DFT (r2SCAN) gives InGaBN3 (Imm2) a mass density of 6.237 g/cc, a mean nearest-neighbour (NN) spacing of 1.842 Å, a cell length a of 3.019 Å, a cell parameter along the b axis of 3.026 Å, a unit cell dimension c of 13.84 Å and an avg. 1NN shell distance (N site) of 1.873 Å.
PBE+D3 predicts that Al2PSb (P-4m2) (at 4 GPa) has a direction-averaged hole mass m_h (harmonic mean) of 0.253 m_e.